Calculated properties

[r²SCAN] LaRhSi (space group P213), Ge substituting for Si, 1 in 8: substitutional energy = 0.24 eV
[PET-OMat-S (machine-learned potential)] Si2 Ti2 V1 (space group P4/mbm, tetragonal), As-for-Si substitution (As_Si), site fraction 1/12: substitutional energy = -0.07 eV
[MACE-MPA-0 (machine-learned potential)] La2Zr2GeO9 (space group C2/m), N substituting for O (site 3 of 7), 1 in 18: substitutional energy = 4.62 eV
[SevenNet-0 (machine-learned potential)] Ge1 Ti3 (space group I4/mmm, tetragonal), Ga-for-Ge substitution (Ga_Ge), site fraction 1/9: substitutional energy = 0.37 eV
[HSE] Mo1 Se1 Te3 W1 (space group P3m1, trigonal), Bi-for-Mo substitution (Bi_Mo) (site 1 of 2), site fraction 1/6 (remark: doubtful: it includes the strain energy of another functional's geometry): substitutional energy = 4.39 eV
[SevenNet-0 (machine-learned potential)] Co1 Fe2 Sn3 (space group Cmmm, orthorhombic), Pt-for-Co substitution (Pt_Co), site fraction 1/6: substitutional energy = -0.53 eV
[DFT-LDA] ScAlN2 (space group C2/m), C substituting for N (site 1 of 4), 1 in 16 (remark: doubtful: it includes the strain energy of another functional's geometry): substitutional energy = 4.70 eV
[optB86b-vdW] Ba1 Co2 N2 (space group I4/mcm, tetragonal), O-for-N substitution (O_N), site fraction 1/12 (remark: doubtful: it includes the strain energy of another functional's geometry): substitutional energy = -1.37 eV
[GGA-PBEsol] C4 Hf1 Mo1 Zr2 (space group R3m, rhombohedral), Mn-for-Mo substitution (Mn_Mo), site fraction 1/4: substitutional energy = 1.24 eV
[PET-OMAD-S (machine-learned potential)] Al1 Mg1 Ru4 Sc2 (space group P4/mmm, tetragonal), Si-for-Al substitution (Si_Al), site fraction 1/4: substitutional energy = -0.72 eV
[HSE06+D3(BJ)] Bi3 S2 Sb3 Te7 (space group P1, triclinic), Se-for-Te substitution (Se_Te) (site 1 of 7), site fraction 1/14 (remark: doubtful: it includes the strain energy of another functional's geometry): substitutional energy = -0.31 eV
[r2SCAN+SOC] Pt6AgSn (space group P4/mmm), Li substituting for Ag, 1 in 4: substitutional energy = -1.68 eV